DFT results

Formula; Space group; System; experimental value; Functional; Result
CoSb₃ skutterudite; -; -; a = 9.039 Å (skutterudite, 298 K); DFT (r2SCAN); lattice parameter a 9.051 Å
pyrite-type NiS2; Pa-3; -; a = 5.69 Å (pyrite, single crystal), density 4.45 g/cm³ (pycnometry); DFT-PBEsol; "lattice parameter a 5.520 Å; density ρ 4.849 g/cm^3; mean NN distance 2.162 Å; shortest interatomic distance 2.083 Å"
ordered Mg₀.₅Cd₀.₅S; -; (11-20) thin film, roughly 8 Å in thickness, corresponding to a {110} face of the cubic parent; -; DFT-PBEsol; "lattice parameter a 7.012 Å; lattice constant b 7.041 Å; mean NN distance 2.417 Å; vertical distance between the top and bottom atoms 6.578 Å"
PdNiGe₂; Pmc2₁; -; -; DFT (r2SCAN); "lattice parameter a 3.503 Å; lattice constant b 6.072 Å; c 5.532 Å; density ρ 8.759 g/cm^3; mean NN distance 2.396 Å; shortest interatomic distance 2.370 Å"
hexagonal La₂O₃; P-3m1; P-on-O substitution (4-fold site), 5.56% P doping; -; DFT-PBE; "lattice parameter a 4.023 Å; c 6.223 Å; mean dopant–neighbour distance over the 4 closest atoms 2.779 Å; relative variation of the volume per atom 4.815 %"
α-cristobalite SiO₂; -; -; a = 4.97, c = 6.93 Å (low cristobalite); DFT (LDA); lattice parameter a 4.951 Å
TiMoAl₆; C2/m; Pb-on-Mo substitution, substitution level 1/6; -; DFT (r2SCAN); "lattice parameter a 9.273 Å; lattice constant b 3.857 Å; c 7.679 Å; mean dopant–neighbour distance over the 12 closest atoms 2.941 Å; relative variation of the volume per atom 2.913 %"
InAl₅P₆; P1; -; -; DFT-PBE; "lattice parameter a 3.934 Å; lattice constant b 6.463 Å; c 10.42 Å"
Li₃TlTe₃; Pm-3m; -; -; DFT-PBE; "lattice parameter a 6.025 Å; density ρ 4.616 g/cm^3; mean NN distance 3.013 Å; average distance between Li and its 4 nearest neighbours 3.013 Å"
ordered Ga₀.₇₅Al₀.₂₅Sb; Cm; -; -; DFT-PBEsol; "lattice parameter a 14.21 Å; lattice constant b 8.642 Å; c 10.30 Å"
C15 ZrMo2; Fd-3m; Ni substituting for Mo, 1 in 16; -; DFT-PBEsol; "lattice parameter a 7.501 Å; mean dopant–neighbour distance over the 6 closest atoms 2.632 Å; relative variation of the volume per atom -1.288 %"
ReAg₂Cl₆; R-3; Cd-on-Ag substitution, 25% Cd doping; -; rev-vdW-DF2; "lattice parameter a 6.499 Å; c 16.85 Å; mean dopant–neighbour distance over the 3 closest atoms 2.587 Å; relative variation of the volume per atom 0.298 %"